Computed values

* C$_4$H$_{11}$NO$_2$S (Pmn2$_1$, #31), sheared by +1.12% between the [100] and [001] axes: r2SCAN+D3(BJ) theoretical bandgap energy 6.7 eV
* O (Cmcm, #63), initial structure: P-1: HSE06+D3(BJ) (remark: doubtful: it relaxed to a cell whose proportions differ from the given one's by over 8%) theoretical bandgap energy 2.3 eV
* Cu$_6$Ni (C2/m, #12), uniaxial strain ∥ [010]: +0.75%: MEAM (force field) E$_{strained}$ − E$_{unstrained}$ 0.306 meV atom⁻¹, longitudinal stress in uniaxial tension (+) or compression (−) 1.106 GPa
* Nb4VC3 (P63/mmc): MACE-MPA-0 (machine-learned potential) elastic stiffness coefficient c$_{44}$ 60.78 GPa, isotropic Poisson ratio (VRH) 0.371, polycrystalline longitudinal elastic wave velocity v$_l$ 6.893 km/s, aggregate shear-wave velocity V$_S$ 3.118 km/s, elastic Debye temperature θ$_D$ 444.9 K
* Ti3MoSi4 (Pmmm), +3% biaxial strain in the (001) plane, other dimensions held: HSE06 D(E) averaged from about 0.2 eV below to about 0.2 eV above E$_F$ 0.314 states/eV per atom
* AsCoFe (F-43m, #216): PET-OMat-S (machine-learned potential) (remark: doubtful: the cell is unstable against strain in DFT) bulk modulus B 143 GPa
* Mo$_2$TaTe$_6$ (C2/m, #12): r2SCAN+rVV10 lattice constant a 15.52 Å, b-axis lattice constant 3.570 Å, unit-cell edge length c 9.649 Å, density 7.954 g/cm^3, mean NN distance 2.701 Å, β angle of the conventional unit cell 117.2 °
* BeN$_4$Sc$_2$Si (I-42m, #121): DD-r2SCANH theoretical bandgap energy 3.2 eV
* Br$_6$CaRh (R-3, #148): optPBE-vdW (remark: doubtful: it includes the strain energy of another functional's geometry) heat of formation -1.2 eV atom⁻¹
* SeTeW (C2/m, #12), ordered C2/m structure with 65% unlike-atom pairs: rev-vdW-DF2 heat of formation -0.3 eV atom⁻¹
* F$_6$LiPRb$_2$ (Fm-3m, #225): PET-MAD-S 1.6+D3(BJ) (machine-learned potential) Hill-averaged shear modulus G$_H$ 24.35 GPa, Young's modulus E in the Hill approximation 62.52 GPa, elastic stiffness coefficient c$_{11}$ 65.66 GPa, elastic stiffness coefficient c$_{12}$ 39.47 GPa, elastic stiffness coefficient c$_{44}$ 36.85 GPa, isotropic Poisson ratio (VRH) 0.284
* TiV3Sn2Ge2 (P3m1): PET-OMat-S (machine-learned potential) elastic stiffness coefficient c$_{44}$ 107.7 GPa, isotropic Poisson ratio (VRH) 0.317, polycrystalline longitudinal elastic wave velocity v$_l$ 5.003 km/s, aggregate shear-wave velocity V$_S$ 2.588 km/s, elastic Debye temperature θ$_D$ 328.8 K